First-principles data

1. AlN/AlₓGa₁₋ₓN (x = 0.5625) on AlN(0001): HSE06 with spin–orbit coupling (remark: this method failed a lab check: barrier for holes) hole barrier from the first layer into the second -0.355 eV
2. body-centered tetragonal In(110) grown on B2 TiTc(110), lattice match 3: r²SCAN+rVV10 work of separation 2.72 J/m², shortest distance across 2.73 Å, contact potential -0.469 eV
3. I4/mmm Ba3In2O6(001) on P4/nmm BaZrN2(001): r²SCAN+rVV10 work of separation 1.50 J/m², shortest distance across 2.50 Å, interface dipole 0.589 eV
4. ferroelectric orthorhombic ZrO₂(110) grown on monoclinic Lu₂WO₆(001): r²SCAN+rVV10 work of separation 3.56 J/m², shortest distance across 1.90 Å, interface dipole -0.140 eV
5. cubic PbTe(100) grown on tetragonal SnO₂(110): r²SCAN+rVV10 work of separation 0.784 J/m², shortest distance across 2.45 Å, interface dipole -1.24 eV
6. F-43m InSb(110) on Cmce P(010): r²SCAN+rVV10 work of separation 0.274 J/m², shortest distance across 3.41 Å, interface dipole -0.230 eV
7. tetragonal CuGaTe₂(110) grown on hexagonal WSe₂(0001): r²SCAN+rVV10 work of separation 0.223 J/m², shortest distance across 3.58 Å, interface dipole -0.0449 eV
8. a-B₀.₈Ba₀.₂O₁.₀₂N₀.₂₅ gate dielectric on 4H-SiC: DFT-r2SCAN (remark: a learned potential made the glass) insulator density 2.77 g/cm³, insulator's optical permittivity 2.46
9. I41/amd BaCu2O2(100) on Cmcm Ta3N5(110): r²SCAN+rVV10 with HSE06 band edges valence offset (film less substrate) -0.228 eV, conduction offset (film less substrate) 0.121 eV
10. Fm-3m Cu(111) on P21/c HfO2(10-1): r²SCAN+rVV10 with HSE06 band edges (remark: this method failed a lab check: a barrier's change between two metals on one substrate) electron barrier 2.15 eV, hole barrier 3.52 eV
11. ScCu₂Zn₄ in I4/mmm, no. 139: DFT-r2SCAN theoretical band gap 0.00 eV
12. L12 VIr₃(111)/hexagonal MoS₂(0001): r²SCAN+rVV10 with HSE06 band edges (remark: this method failed a lab check: a barrier's change between two metals on one substrate) electron barrier 0.533 eV, hole barrier 0.913 eV
13. P63/mmc TlInS2(0001) on C2/m Zn2V2O7(110): r²SCAN+rVV10 with HSE06 band edges valence offset (film less substrate) 3.09 eV, conduction offset (film less substrate) 0.426 eV
14. AgPt/a-Al₂O₃ stack: DFT-r2SCAN (remark: a learned potential made the glass) work function of the parted electrode 4.20 eV, unrelaxed work of separation 0.745 J/m²
15. β′-TaRu(101)/rhombohedral LaAlO₃(11-20): r²SCAN+rVV10 with HSE06 band edges (remark: this method failed a lab check: a barrier's change between two metals on one substrate) electron barrier 0.941 eV, hole barrier 4.30 eV
16. NaTl-type LiGa(110) grown on rock-salt ThP(100): r²SCAN+rVV10 work of separation 1.34 J/m², shortest distance across 2.47 Å, contact potential 0.694 eV